Simulation summary

With GGA-PBEsol, we obtain for Ba6PN2 (space group C2/m) (remark: doubtful: it relaxed to a cell whose proportions differ from the given one's by over 8%) a lowest optical phonon at the zone centre (negative if imaginary) of 35.40 cm⁻¹.